First-principles data

| Compound | Symmetry | Case | Functional | Remark | Result |
|---|---|---|---|---|---|
| Cu | #225 | non-close-packed step running along [11-2] on the (111) surface, unreconstructed, one layer high, from the vicinal (465) surface with terraces 12.6 Å wide | LDA on rescaled PBEsol geometries | the same calculation in r2SCAN+rVV10 missed its lab check | energy to form one repeat length of step edge 647 meV; step formation energy β per unit length 149.9 meV/Å |
| appearance of Br⁺ from gaseous SnHBr2 under electron impact (co-products: SnHBr + 2 e⁻) | - | - | CCSD(T)//ωB97X-D3(BJ) | not checked against measurements | thermochemical reaction threshold ΔE(0 K) 13.53 eV |